Simulation summary

1. BaAgBiTe3(0 1 0) surface (P2_1/m), film thickness 4.5 Å: HLE16 ionization energy 5.93 eV
2. La3PdAl3Si2 (P31m), Sn at the Si position, site fraction 1/12: optB86b-vdW electronic density of states near the Fermi level (within about 0.4 eV) 0.495 states/eV per atom
3. ordered Cs0.75Rb0.25BrF (Amm2): mBEEF (remark: doubtful: it includes the strain energy of another functional's geometry) formation energy per atom -2.03 eV/atom
4. Ag5Cu4 (C2/m), Mg at the Ag position (site 2 of 3), site fraction 1/20: PBEsol electronic density of states near the Fermi level (within about 0.4 eV) 0.294 states/eV per atom
5. SrMgZnGa2 (I-4m2): HSE06 bulk modulus 47 GPa
6. ordered Sn0.5Ge0.5 (P-1), neutral Sn-site vacancy (site 2 of 3), 24-atom supercell, Ge-rich conditions: PBEsol E_f 1.99 eV
7. Co4B6O13 (I-43m), Bi at the Co position, site fraction 1/8: PBEsol+SOC (remark: not the ground state) M_tot per cell 20 μ_B, maximum local spin moment 2.550 μ_B, largest orbital moment magnitude on any atom 0.225 μ_B
8. MgHfRhGa (F-43m), neutral Hf-site vacancy, supercell of 32 atoms: r2SCAN average nearest-neighbor outward relaxation at the defect site -0.471 angstrom, maximum host-atom displacement 0.903 angstrom
9. Zr4RuPd (P4/mmm), neutral Ru vacancy, 24-atom cell, from the pure elements: PBEsol E_f 1.83 eV
10. CsCdInP2 (C2/m): PBEsol lowest zone-centre optic mode frequency (negative when imaginary) 37.03 1/cm
11. GdNi4In (F-43m): PBEsol+SOC electronic density of states near the Fermi level (within about 0.4 eV) 0.780 states/eV per atom, maximum local spin moment 6.737 μ_B, largest orbital moment magnitude on any atom 0.035 μ_B
12. Sc3In7 (P-1), Nb substituting for Sc (next to 10 In and 2 Sc), 1 in 9: PBEsol electronic density of states near the Fermi level (within about 0.4 eV) 0.489 states/eV per atom